Calculated properties

With r²SCAN, we obtain for intermetallic HfTi2Ir2In3 (Amm2) an ε′(633 nm) of -1.5 and an imaginary part of the dielectric constant at a wavelength of 633 nm of 27. Calculations on intermetallic BaCaAu2 (P63/mmc) with r²SCAN yield an ε′(633 nm) of -5.7 and an imaginary part of the dielectric constant at a wavelength of 633 nm of 7.9. Calculations on the lanthanum tin germanide LaSnGe2 (P4/mmm) with r²SCAN yield an ε′(633 nm) of -17 and an imaginary part of the dielectric constant at a wavelength of 633 nm of 21. With r2SCAN+rVV10, we obtain for the strontium calcium yttrium selenide SrCa2YSe4 (P2/m) an ε′(633 nm) of 2.7 and an imaginary part of the dielectric constant at a wavelength of 633 nm of 0.79. Calculations on Sc4Pd3Au2 (C2/m) with r²SCAN yield an ε′(633 nm) of -2.2 and an imaginary part of the dielectric constant at a wavelength of 633 nm of 9.6. With r²SCAN, we obtain for intermetallic BaPt2GaSn (P4/nmm) an ε′(633 nm) of -7.5 and an imaginary part of the dielectric constant at a wavelength of 633 nm of 15. Calculations on intermetallic Ti3Ir2Zn3 (P-62m) with r²SCAN yield an ε′(633 nm) of 1.4 and an imaginary part of the dielectric constant at a wavelength of 633 nm of 27. Calculations on intermetallic YGa2Al2 (I4/mmm) with r²SCAN yield an ε′(633 nm) of -5.3 and an imaginary part of the dielectric constant at a wavelength of 633 nm of 25. Calculations on intermetallic Y5Rh4Ir (P4/mmm) with r²SCAN yield an ε′(633 nm) of -5.8 and an imaginary part of the dielectric constant at a wavelength of 633 nm of 9.1. Calculations on intermetallic Ba2NiIr (R3m) with r2SCAN+rVV10 yield an ε′(633 nm) of 1.5 and an imaginary part of the dielectric constant at a wavelength of 633 nm of 14. With r²SCAN, we obtain for intermetallic Ca2Cu5Ga4 (Fmmm) an ε′(633 nm) of -8.0 and an imaginary part of the dielectric constant at a wavelength of 633 nm of 16. Calculations on intermetallic HfPdAl (Pnma) with r²SCAN yield an ε′(633 nm) of -3.8 and an imaginary part of the dielectric constant at a wavelength of 633 nm of 17. Calculations on Mo4ZnGaC2 (P-6m2) with r²SCAN yield an ε′(633 nm) of 2.7 and an imaginary part of the dielectric constant at a wavelength of 633 nm of 16. Calculations on the lanthanum nickel antimonide LaNiSb (P63/mmc) with r²SCAN yield an ε′(633 nm) of 2.3 and an imaginary part of the dielectric constant at a wavelength of 633 nm of 15. Calculations on the yttrium platinum sulfide Y2PtS (R-3m) with r²SCAN yield an ε′(633 nm) of -0.18 and an imaginary part of the dielectric constant at a wavelength of 633 nm of 6.7. With r²SCAN, we obtain for the vanadium nitride V2N (Pbcn) an ε′(633 nm) of 1.7 and an imaginary part of the dielectric constant at a wavelength of 633 nm of 29.